Simulation summary

| Compound | Space group | Case | Theory | Strain-induced change in total energy [meV per atom] | Mean in-plane stress (negative in compression) [GPa] |
|---|---|---|---|---|---|
| ordered In₀.₅Ga₀.₅Se | #160 | +1% biaxial strain in the (0001) plane | PBE+D3(BJ) | 1.284 | 0.859 |
| K₄CuAlF₈ | #12 | -3% biaxial strain in the (001) plane | PET-OMat-S (machine-learned potential) | 7.701 | -2.625 |